DFT results

Task: estimate the harmonic transition-state theory on RPBE//rev-vdW-DF2 result for H elimination from the CH3CH(CH2)CH3 ligand of Ru(CH3CH(CH2)CH3)Cl3* to Ru(CH3C(CH2)CH3)Cl3* + H* on Al/Ru-terminated RuAl(110) (remark: close to its periodic image, so may depend on the cell's size).
Answer: base-10 logarithm of the forward reaction rate constant in s⁻¹ at 200 °C 4.6, base-10 logarithm of the forward reaction rate constant in s⁻¹ at 300 °C 6.1, base-10 logarithm of the forward reaction rate constant in s⁻¹ at 400 °C 7.1 and log10 of the reverse rate constant in s⁻¹ at 300 °C, per site at unit coverages 6.5